Computed values

formula  case  theory  principal ¹⁷O hyperfine value (smallest in size) [MHz]  principal ¹⁷O hyperfine value (middle in size) [MHz]  principal ¹⁷O hyperfine value (largest in size) [MHz]  core-polarization part of the isotropic ¹⁷O hyperfine coupling [MHz]
monoclinic HfO2  ruthenium interstitial, charge +3, spin 1/2, about Ci symmetry, nucleus: O with 1 Ru at 2.01 Å and 3 Hf at 2.13 to 2.22 Å, 2.01 Å from the atom with the most spin, mean of 2 alike  HSE06  2.74  4.67  -16.6  4.05